Calculated properties

elementary step HCOOH* → CHOH* + O* on CO-covered Ir(111) with 3.9 preadsorbed CO per nm², lateral cell area: 1.03 nm²; harmonic transition-state theory on RPBE//rev-vdW-DF2 (remark: the reactant is unbound in this method, so this means little); lg(k_fwd/s⁻¹) at 200 °C -1.0; lg(k_fwd/s⁻¹) at 300 °C 1.3; lg(k_fwd/s⁻¹) at 400 °C 2.9
reaction Ru(tmm)(CO)3* → Ru(tmm)(CO)2* + CO* on Ru(10-15) precovered with 8.9 O per nm², 1.69 nm² cell, tmm: trimethylenemethane; harmonic transition-state theory on optB88-vdW//rev-vdW-DF2 (remark: the same calculation in rev-vdW-DF2 missed its lab check on clean surfaces' barriers; the layer rearranges into a higher form than its reference, and a lower one may exist; an adsorbed state may be short-lived; the layer has a lower arrangement that the search missed; the barrier may be far too high, as the path may not begin at the reactant's lowest pose; the search may have missed a lower arrangement of the layer; may be too fast, as any rise to the separated fragments isn't counted); lg(k_fwd/s⁻¹) at 200 °C 8.4; lg(k_fwd/s⁻¹) at 300 °C 9.2; lg(k_fwd/s⁻¹) at 400 °C 9.8
H2O* → OH* + H* on Rh(211) already carrying 5.6 × 10¹⁴ Cl adatoms/cm², lateral cell area: 1.07 nm²; harmonic transition-state theory on r²SCAN+rVV10//rev-vdW-DF2 (remark: the same calculation in rev-vdW-DF2 missed its lab check on clean surfaces' barriers; the slab's lower magnetic state isn't used); lg(k_fwd/s⁻¹) at 200 °C 1.7; lg(k_fwd/s⁻¹) at 300 °C 3.7; lg(k_fwd/s⁻¹) at 400 °C 5.0; log10 of the reverse rate constant in s⁻¹ at 300 °C, per site at unit coverages 6.9; log10(reaction probability per collision from the gas) at 300 °C, site blocking by the layer ignored -4.6
dissociation of adsorbed CH3OH to adsorbed CH3 and OH on the Mo(321) surface with CH2CHCH2 preadsorbed at a coverage of 2.7 nm⁻², lateral cell area: 1.11 nm²; harmonic transition-state theory on optB88-vdW//rev-vdW-DF2 (remark: the same calculation in rev-vdW-DF2 missed its lab check on clean surfaces' barriers; a structure isn't fully relaxed); lg(k_fwd/s⁻¹) at 200 °C 7.3; lg(k_fwd/s⁻¹) at 300 °C 8.6; lg(k_fwd/s⁻¹) at 400 °C 9.6; log10 of the reverse rate constant in s⁻¹ at 300 °C, per site at unit coverages -9.6